Sn4S2TeSe [Pm], +2.4% biaxial strain in the (001) plane; HSE06@PBE (remark: doubtful: the step to a band edge, which was taken from another method's bands, may not hold here); computed smallest direct gap 1.257 eV
LaAgOS (lanthanum silver oxysulfide) [P3m1]; r2SCAN meta-GGA; computed smallest direct gap 0.314 eV